Computed values

Calculations on RuO4 adsorbed on amorphous Al2O3 with 7.2 F per nm² (1.11 nm² cell) with transition-state theory on optB88-vdW//r2SCAN+rVV10 (remark: not checked against measurements; one patch of a glass that a learned potential made; the slab has a lower form) yield a Arrhenius activation energy of molecular desorption (250 °C) of 0.79 eV, a log10 of the rate constant of molecular desorption in s⁻¹ (150 °C) of 6.6, a log10 of the rate constant of molecular desorption in s⁻¹ (250 °C) of 8.5, a log10 of the rate constant of molecular desorption in s⁻¹ (350 °C) of 9.7 and a log10 of the rate constant of molecular desorption in s⁻¹ (450 °C) of 10.5.

Calculations on O-deficient site (V_O) with 2 H added, close to the a-SiO₂/a-InGaZnO₄ interface (distance from interface 1 into the amorphous InGaZnO₄: 3.3 Å) with r2SCAN (remark: one site in one model; the passivant doesn't stay bonded at the defect; this method missed its lab check) yield a O-H bond length (charge state +4) of 0.971 Å, a harmonic O-H stretch wavenumber (charge state +4) of 3631 cm-1, an anharmonic O-H stretch wavenumber (charge state +4) of 3426 cm-1, a harmonic O-D stretch wavenumber (charge state +4) of 2644 cm-1 and an anharmonic O-D stretch wavenumber (charge state +4) of 2535 cm-1.